compound & system & theory & remark & result \\
\hline
clean Si0.5Ge0.5(001)-2×1, strained to the lattice of Si (−2.0%) & reaction BH3(g) → BH2* + H* (dissociative adsorption) at the two atoms of one dimer (bare Ge and bare Ge), 2.36 nm² cell & transition-state theory on rev-vdW-DF2//r²SCAN+rVV10 & r2SCAN+rVV10 missed its lab check on barriers; one random arrangement of the alloy & base-10 logarithm of the rate constant (s⁻¹) at 400 °C, with the adsorbed state as the initial state 11.8; base-10 logarithm of the rate constant (s⁻¹) at 600 °C, with the adsorbed state as the initial state 12.1; base-10 logarithm of the rate constant (s⁻¹) at 800 °C, with the adsorbed state as the initial state 12.3; base-10 logarithm of the rate constant (s⁻¹) at 1000 °C, with the adsorbed state as the initial state 12.5 \\
Si(111) surface with all other surface sites capped by H & reaction NH3(g) → NH2* + H* (dissociative adsorption) at two neighbouring top atoms (bare Si and bare Si), A = 1.15 nm² per surface cell & transition-state theory on r²SCAN+rVV10 & this method missed its lab check on barriers & base-10 logarithm of the rate constant (s⁻¹) at 400 °C, with the adsorbed state as the initial state 10.4; base-10 logarithm of the rate constant (s⁻¹) at 600 °C, with the adsorbed state as the initial state 10.9; base-10 logarithm of the rate constant (s⁻¹) at 800 °C, with the adsorbed state as the initial state 11.2; base-10 logarithm of the rate constant (s⁻¹) at 1000 °C, with the adsorbed state as the initial state 11.5 \\
amorphous SiO2 with 4.1 OH per nm² & etch step (*O)SiF3 + HF(g) + NH3(g) → *OH + NH3(g) + SiF4(g) (HF breaking the last Si-O back bond, with NH3 as the proton's relay; once the site has reacted with 2 HF), at a site where one Si atom starts bonded to F at 1.56, F at 1.57, F at 1.57, O at 1.60 Å, 1.45 nm² cell & transition-state theory on ωB97M-V//r²SCAN+rVV10 & r2SCAN+rVV10 missed its lab check on barriers; one patch of a glass that a learned potential made; one site of one small amorphous model; the products lie above the transition state; the surface is metastable, as it has a lower form & base-10 logarithm of the forward rate constant in s⁻¹ at 25 °C, with an intermediate as the initial state 4.0; base-10 logarithm of the forward rate constant in s⁻¹ at 250 °C, with an intermediate as the initial state 8.1; base-10 logarithm of the forward rate constant in s⁻¹ at 600 °C, with an intermediate as the initial state 10.3 \\